First-principles data

When C10H18Br2N4S2Sn (space group #2) (+1.2% [010] uniaxial strain) is calculated with optB88-vdW (remark: doubtful: the cells may differ in a second way, such as a distortion that only some of them made, so their differences needn't come from the stated change), the hole effective mass m_h* harmonically averaged over directions is 5.119 m_e.
When Hf4Fe3Pt (space group #47) (FM state) is calculated with DFT-PBEsol, the volume per atom is 15.9 Å³/atom.
When Pt5AgSi (space group P4/mmm) is calculated with DFT-PBEsol, the bulk modulus K is 231 GPa.
When WPt5 (space group #38) is calculated with vdW-DF3-opt2 (remark: doubtful: it includes the strain energy of another functional's geometry), the formation energy per atom is -0.15 eV atom⁻¹.